Computed values

When HgVO3 (space group Pnma, No. 62) is calculated with r2SCAN+U, the E_hull (compound itself excluded from the hull) is 198 meV atom⁻¹.
When ScGaTe2Se (space group Pnma, No. 62) is calculated with DFT (r2SCAN), the E_hull (compound itself excluded from the hull) is 23 meV atom⁻¹.
When LaHgSb (space group Cmcm) is calculated with r2SCAN+D4 (remark: with spin-orbit coupling), the E_hull (compound itself excluded from the hull) is 52 meV atom⁻¹.
We ran DFT (r2SCAN) on CaMgS2 (space group I41/amd, No. 141) and found that its E_hull (compound itself excluded from the hull) is 47 meV atom⁻¹.
We ran DFT (r2SCAN) on Ti2Ag3C (space group P-3m1, No. 164) and found that its E_hull (compound itself excluded from the hull) is 23 meV atom⁻¹ and its D(E_F) is 0.50 per eV per atom.
We ran DFT (r2SCAN) on Li3AlHfO5 (space group Cm, No. 8) and found that its E_hull (compound itself excluded from the hull) is 45 meV atom⁻¹.
When Hf3NbFe4Sn4 (space group P-43m, No. 215) is calculated with DFT (r2SCAN) (remark: with spin-orbit coupling), the E_hull (compound itself excluded from the hull) is 111 meV atom⁻¹.
We ran DFT (r2SCAN) on Hf6W3Mo2Re6Zn (space group R-3m, No. 166) (remark: with spin-orbit coupling) and found that its E_hull (compound itself excluded from the hull) is 37 meV atom⁻¹.